Calculated properties

| Crystal | Space group | Theory | Net moment [μB/atom] |
|---|---|---|---|
| SrSc2ThO6 | P21/m | DFT-r2SCAN | 0.00 |
| NpSiO4 | I41/amd | DFT-PBE | 0.50 |
| La6O5I6 | Pmm2 | r2SCAN+rVV10 | 0.00 |
| CaRu2Be2 | I4/mmm | DFT-r2SCAN | 0.37 |
| MgCoNi5Ge | Immm | DFT-r2SCAN | 0.37 |
| NaC4N3 | Pmmn | DFT-r2SCAN | 0.00 |
| CeZrCSe | P63mc | DFT-PBE | 0.00 |
| NbBeB | I41md | DFT-r2SCAN | 0.00 |